First-principles data

| compound | symmetry | theory | formation energy from the elements [eV/atom] |
|---|---|---|---|
| HfCu3S4 | P-43m | GGA-PBEsol | -0.6 |
| CdCa4 | I4/m, tetragonal | r2SCAN meta-GGA | -0.1 |